Computed values

We ran HSE06 on the point defect Sn_Al (site 1 of 2) in TiPd4Al3 [No. 166] (1 in every 12 substituted) and found that its substitution energy E_sub is 1.25 eV.

When a neutral Ti vacancy (6-fold site) in Ti7Al6 [R-3m] (52-atom cell) is calculated with HSE06, the DOS within ~0.4 eV of E_F is 0.494 states/eV per atom.